Computed values

[optB88-vdW] TaSe5 (No. 63), +1% biaxial strain parallel to (100), zero out-of-plane strain: density of states N(E) averaged over approximately EF ± 0.4 eV = 0.355 states/eV per atom
[HSE12] HfMo3Se2Te6 (No. 156), uniaxial strain ε = +2.4% along [0001]: density of states N(E) averaged over approximately EF ± 0.4 eV = 0.104 states/eV per atom
[LDA] ScMn2B6 (No. 71), ferromagnetically ordered: density of states N(E) averaged over approximately EF ± 0.4 eV = 0.467 states/eV per atom, spin polarization around the Fermi energy = 4.17 %, max. atomic spin moment ms = 0.436 μB
[PBEsol] Zr2SeS (No. 40): density of states N(E) averaged over approximately EF ± 0.4 eV = 0.607 states/eV per atom, configurational energy (Imma ordering taken as zero) = -9.288 meV per atom
[PBEsol] Ca8CuNi3 (Pm): density of states N(E) averaged over approximately EF ± 0.4 eV = 0.766 states/eV per atom
[r2SCAN+rVV10] In4B2N5As (No. 156): density of states N(E) averaged over approximately EF ± 0.4 eV = 0.163 states/eV per atom
[r2SCAN+SOC] Hf2Zr2Se7Te (No. 8): density of states N(E) averaged over approximately EF ± 0.4 eV = 0.134 states/eV per atom
[BEEF-vdW] Cu2GeSeTe2 (No. 36): density of states N(E) averaged over approximately EF ± 0.4 eV = 0.286 states/eV per atom
[PBEsol] TaMo15 (No. 221): density of states N(E) averaged over approximately EF ± 0.4 eV = 0.598 states/eV per atom, G_Hill = 123.9 GPa, Young's modulus E in the Hill approximation = 323.6 GPa, second-order elastic constant C11 = 481.6 GPa, second-order elastic constant C12 = 176.5 GPa, Poisson's ratio νH in the Hill approximation = 0.306
[rev-vdW-DF2] tantalum disulfide (TaS2) (No. 187), in the TaSe2 lattice: density of states N(E) averaged over approximately EF ± 0.4 eV = 0.684 states/eV per atom
[PBEsol] Mn7CuO8 (P4/mmm) (remark: not the ground state): density of states N(E) averaged over approximately EF ± 0.4 eV = 0.473 states/eV per atom, spin polarization around the Fermi energy = 22.31 %, G_Hill = 30.35 GPa, Young's modulus E in the Hill approximation = 83.19 GPa, second-order elastic constant C11 = 180.4 GPa, second-order elastic constant C12 = 125.2 GPa
[r2SCAN] Ta2Sn2S7Se (No. 156), +4.5% [11-20]/[1-100] shear strain: density of states N(E) averaged over approximately EF ± 0.4 eV = 0.299 states/eV per atom
[r2SCAN] HfTi3Se8 (C2/m): density of states N(E) averaged over approximately EF ± 0.4 eV = 0.197 states/eV per atom
[r2SCAN] CmPd3 (No. 221), uniaxial strain ∥ [110]: +3%, transverse dimensions constant: density of states N(E) averaged over approximately EF ± 0.4 eV = 0.421 states/eV per atom, max. atomic spin moment ms = 6.772 μB, ΔE vs. the undeformed cell = 9.631 meV per atom, uniaxial stress (tension positive) = 5.517 GPa
[LDA] GeSi8C3 (No. 156): density of states N(E) averaged over approximately EF ± 0.4 eV = 0.190 states/eV per atom
[PBEsol] TiGa4 (No. 229): density of states N(E) averaged over approximately EF ± 0.4 eV = 1.029 states/eV per atom
[LDA] C10H12Cl2AgN4O2 (No. 2), external pressure of 6 GPa (remark: doubtful: the average over energy may be far from the value at the Fermi level itself, and can even change the other way): density of states N(E) averaged over approximately EF ± 0.4 eV = 0.086 states/eV per atom
[SOGGA] TiMo3S2Se4Te2 (No. 156): density of states N(E) averaged over approximately EF ± 0.4 eV = 0.321 states/eV per atom, spin polarization around the Fermi energy = 2.72 %, max. atomic spin moment ms = 0.149 μB
[LDA] CrIn2Se2S2 (Imma), spins ferromagnetic: density of states N(E) averaged over approximately EF ± 0.4 eV = 0.332 states/eV per atom, spin polarization around the Fermi energy = 15.74 %, max. atomic spin moment ms = 3.562 μB
[r2SCAN] Au2SnSb (R-3m) (remark: doubtful: the k-mesh, or the interpolation on it, may be too coarse): density of states N(E) averaged over approximately EF ± 0.4 eV = 0.399 states/eV per atom
[PBEsol] Ti8C2N3 (No. 12), external pressure of 12 GPa: density of states N(E) averaged over approximately EF ± 0.4 eV = 0.472 states/eV per atom
[rSCAN] Si9C7 (P3m1) (remark: doubtful: the cell's symmetry or starting geometry may have kept it from a lower structure): density of states N(E) averaged over approximately EF ± 0.4 eV = 0.183 states/eV per atom
[LDA] YSn3 (No. 123), in the NpSn3 lattice: density of states N(E) averaged over approximately EF ± 0.4 eV = 0.469 states/eV per atom
[AM05] CaPdGe (P21/c), on the lattice of CaPdSi: density of states N(E) averaged over approximately EF ± 0.4 eV = 0.406 states/eV per atom